| compound | space group | case | theory | frequency of the lowest Γ-point optical mode (negative values denote imaginary frequencies) [1/cm] |
|---|---|---|---|---|
| Al$_{2}$NP | R3m, no. 160 | (0001) in-plane biaxial strain of +2.4% | vdW-DF-cx | 146.9 |
| Sr2TiPbO6 | Fm-3m | on the lattice of Ba2TiPbO6 | PBE | -156.3 |